RbPbMoO5 [C2/c]
functional: r²SCAN
energy of formation: -1.8 eV per atom

MgCaSr [I4mm]
functional: r²SCAN
resistivity times mean free path along worst axis: 15.1 ×10⁻¹⁶ Ω m²

Ti2PaCeO8 [I-4]
functional: r²SCAN
energy above hull: 53 meV/atom
cohesive energy: 7.13 eV/atom
density: 6.57 g/cm³
formation energy with spin-orbit coupling: -3.603 eV/atom

MnCuSe2 [P1]
functional: r²SCAN
net moment: 1.0 μB per atom

SnGaAu4Mg2 [R-3m]
functional: r²SCAN
states at the Fermi level: 0.26 per eV per atom

Ti4Sb2AsP [P-3m1]
functional: r²SCAN
interband ε2 (3 eV): 18
interband ε2 (5 eV): 8.0

CuMn2Sr2As2O2 [I-4m2]
functional: r²SCAN
volume: 17 Å³ per atom

C18H16BrNO4 [P21]
functional: r2SCAN+rVV10
energy of formation: -0.2 eV per atom

Au7K4Ge2 [R-3m]
functional: r²SCAN
bulk modulus: 47 GPa

WTiB2 [Pmc21]
functional: r²SCAN
elastic constant (C11): 616 GPa
elastic constant (C12): 120 GPa
elastic constant (C13): 166 GPa
elastic constant (C22): 595 GPa
elastic constant (C23): 149 GPa
elastic constant (C33): 567 GPa

Ag2AuZn6 [C2/c]
functional: r²SCAN
states at Fermi level with spin-orbit coupling: 0.25 per eV per atom

Cu2InRuO6 [P-1]
functional: r²SCAN
electron mass (at 20° from [10−1]): 2.0 m_e
electron mass (at 6° from [1−11]): 2.5 m_e
electron mass (at 19° from [011]): 6.6 m_e

Bi3RbO4Cl2 [Amm2]
functional: r2SCAN with spin–orbit coupling
valence spin splitting: 36 meV
conduction spin splitting: 210 meV
conduction spin splitting coefficient α: 1.4 eV Å

PdPS [Pbcn]
functional: r2SCAN+rVV10
elastic constant (C44): 76.8 GPa
elastic constant (C55): 6.2 GPa
elastic constant (C66): 10.2 GPa

Ga2Pt4Sr3 [C2/m]
functional: r²SCAN
energy of formation: -0.9 eV per atom

TaOF3 (tantalum oxytrifluoride) [Cmcm]
functional: r2SCAN+rVV10
mean Bader charge (Ta): 3.21 e
mean Bader charge (O): -1.13 e
mean Bader charge (F): -0.69 e